r2SCAN run on Si-doped InAlP2 (P-4m2, 1.4×10²¹ cm⁻³, 12.5% of In sites substituted), non-SOC calculation, ordered alloy host at its undoped r2SCAN lattice constants, periodic neutral impurity array (remark: the same calculation in HSE06 missed its lab check; the sampled k-points may miss some valleys) finished: optical effective mass of the electrons = 0.449 m_e, unscreened plasma energy = 2.04 eV
ωB97M-V/SMD//B3LYP-D4 with no outer waters run on aqueous [TeF3(OH)2]⁻, distorted square pyramidal, singlet finished: intrinsic atomic orbital charge on Te = 2.18 e, mean intrinsic atomic orbital charge per F ligand = -0.72 e, mean intrinsic atomic orbital charge per hydroxide ligand = -0.52 e, intrinsic atomic orbital charge on the most positive H = 0.406 e
BEEF-vdW on rev-vdW-DF2 geometries run on bare RuO2(110), ordered monolayer of the phosphonic acid C8H19O3P (R-PO(OH)2 → RPO3H* + H*, R = octyl, H* on a surface anion) (remark: not checked against measurements; r2SCAN+rVV10's magnetism here may be an artefact; a small difference, which magnifies errors; at one density or more, not every molecule is bonded to the surface; at one density or more, protons moved, so the layer isn't quite the equation's product; at one density or more, without spin, though the layer may be magnetic) finished: reaction energy per added molecule (on going from 3.40 to 5.10 per nm², negative if favourable) = -1.2 eV
RPBE on rescaled r2SCAN geometries run on TiAlN2 [I4_1/amd], V_Ti–Cl complex, Cl next to 6 N and 3 Ti and 1 Al, one Al atom moved from its own site to a site of Ti, including the vacancy's formation, Cl taken from HCl with release of H2, removed Ti referred to the pure element (remark: not checked against measurements) finished: solution energy (without zero-point energy) = 8.81 eV, solution energy (with zero-point energy from r2SCAN) = 8.83 eV
r2SCAN-D4/SMD//B3LYP-D4 run on cleavage of the Si–Br bond in the Si(SiH3)3–Br cluster model of halogen-etched silicon by HF2⁻ in aqueous solution, 4 additional explicit H₂O, etchant at 1 mol L⁻¹, associative reaction path (remark: this method missed its lab check; no saddle was found, so a constrained structure stands in for it) finished: Gibbs energy of the second transition state relative to the separated reactants (Si-Br breaks, 25 °C) = -5.9 kJ/mol
HSE06 on r2SCAN+rVV10 geometries run on Al in place of Hf at the 180° domain wall on (010) in polar orthorhombic (Pca21) HfO2, with the tetragonal pattern kept and the polar layers in register, at -2% biaxial strain across the polar axis, charge -1, defect at (0, 0, 0) of the non-polar parent's cell, one defect per 52 Å² of wall, wall moving with oxygen staying in its cation tetrahedron (remark: not checked against measurements) finished: barrier for the same area of wall without the defect = 0.136 eV
r2SCAN on r2SCAN+rVV10 geometries run on clean m-HfO2(-111), Cl atom (in Cl5W; bonded to W; Cl-W 2.34 Å) of reacted WCl6 (split into Cl5W (on Hf and O) and Cl (on Hf)), surface concentration Γ = 0.76 nm⁻² (remark: other products may be lower; less sure, as electrons probably drifted into a level that the hole pulls down) finished: Bader charge of Cl (with the core hole, counting its charge) = 0.09 e, adsorbate's gain of Bader electrons with the core hole (which overstates the charge transfer) = 0.28
optB88-vdW//rev-vdW-DF2 run on CH3CH2I* → C2H5* + I* step on ruthenium(0001) carrying 3.1 preadsorbed N,N'-dimethylacetamidinate (Me-amd) ligands per nm², 1.59 nm² cell, Me-amd: N,N'-dimethylacetamidinate (remark: the same calculation in rev-vdW-DF2 missed its lab check on clean surfaces' barriers) finished: activation barrier from the adsorbed reactant = 0.32 eV, reverse activation barrier from the separately adsorbed products = 1.59 eV
HSE06 run on interstitial O near the interface of SiO2 on 4H-SiC(11-20), 1.7 Å into the 4H-SiC from interface 2, bonded to 3 Si at charge +2, bonded to 1 C + 1 Si at charge -2 (remark: one site in one model; this method missed its lab check) finished: isotropic C-13 hyperfine coupling of the atom with the most spin (charge state -1) = 68.8 MHz
r2SCAN+rVV10//rev-vdW-DF2 run on reaction Ni(CH2CHCH2)2* + H* → Ni(CH2CHCH2)* + CH3CHCH2* on Ni-terminated δ-Ni2Si(100) (axes b < a < c) precovered with 7.6 H per nm², surface cell area 1.05 nm² (remark: the same calculation in rev-vdW-DF2 missed its lab check on clean surfaces' barriers; the layer rearranges into a higher form than its reference, and a lower one may exist; it binds differently on the clean surface) finished: energy of the transition state less that on the clean surface, both relative to the gas = 0.51 eV
ωB97M-V/SMD//B3LYP-D4 run on second intermediate in the aqueous cleavage of the Si-O bond of Si(OH)3-OH by water (helped by H2PO4⁻), 3 further explicit waters, etchant at 1 mol/L, associative path; at this point: adduct finished: Si-O Wiberg bond order (bond to the leaving group) = 0.39, intrinsic atomic orbital charge on the central Si = 1.89 e, intrinsic atomic orbital charge on the leaving O = -0.72 e
binary-encounter-Bethe (BEB) theory on G0W0 levels//ωB97X-D3(BJ) run on gaseous Sc(NH2)(OEt)2, name: amidodiethoxoscandium (remark: not checked against measurements) finished: electron-impact ionization rate coefficient (Maxwellian electrons, kT = 2 eV) = 6.1e-16 m³/s, electron-impact ionization rate coefficient (Maxwellian electrons, kT = 3 eV) = 4.8e-15 m³/s, electron-impact ionization rate coefficient (Maxwellian electrons, kT = 5 eV) = 3e-14 m³/s, electron-impact ionization rate coefficient (Maxwellian electrons, kT = 10 eV) = 1.5e-13 m³/s
PBEsol run on Mg- and Ta-codoped o-Hf0.5Zr0.5O2 (Pca2₁), Mg at 3.12% and Ta at 6.25% of the cation sublattice, fully relaxed, one Zr15Hf14Ta2MgO64 SQS, uniform switching through the tetragonal P4_2/nmc structure (remark: the same calculation in r2SCAN+rVV10 missed its lab check; real films switch at far lower fields) finished: intrinsic coercive field from the path's steepest slope (forward) = 15.7 MV/cm, intrinsic coercive field from the path's steepest slope (backward) = 14.2 MV/cm
r2SCAN molecular dynamics run on initially bare Al(111), then modified (added O: 7.3 per nm²), recoil ejection of Al from the surface, kick along the outward normal to the Al atom, which has 8 Al-Al and 2 Al-O bonds to the surface and lies 0.70 Å below the highest atom, 0.83 nm² cell at 0 K, one trajectory after a recoil of 7.078 eV finished: gain in potential energy (at 7.66 fs) = 0.38 eV, gain in potential energy (at 15.56 fs) = 0.60 eV, gain in potential energy (at 22.34 fs) = 1.20 eV, gain in potential energy (at 31.13 fs) = 2.25 eV, gain in potential energy (at 41.13 fs) = 3.12 eV, gain in potential energy (at 50.77 fs) = 3.85 eV
TASK run on O monovacancy close to the am-SiO2/beta-Ga2O3(010) heterointerface, 0.4 Å from interface 1 in a-SiO2, coordinated by 2 Ga and 1 Si (remark: one site in one model; not converged with the cell's size; the same calculation in HSE06 missed its lab check) finished: transition level above valence band of β-Ga2O3 (+2/0) = 2.41 eV
r2SCAN+rVV10 run on MeOH adsorbed on α-cristobalite SiO2(101) with 4.9 Cl per nm², 0.61 intact molecules per nm² finished: deformation energy of the surface = 0.06 eV, deformation energy of the adsorbate = 0.00 eV, interaction energy of the deformed adsorbate and surface = -0.46 eV, nonlocal dispersion term of the adsorption energy = -0.18 eV, zero-point energy change on adsorption = 0.04 eV, highest harmonic wavenumber of the adsorbate = 3791 cm-1